Simulation summary

Hg3ZnSeS2Te (space group Cm) | TPSSh (remark: doubtful: it includes the strain energy of another functional's geometry) | mixing energy relative to Hg3ZnS3Te and Hg3ZnSe3Te in the R3m structure 2.266 meV/atom